| Crystal | Space group | Functional | E_form [eV/atom] |
|---|---|---|---|
| CaIr2In7 | I4/mmm | hybrid DFT (HSE06) | -0.33 |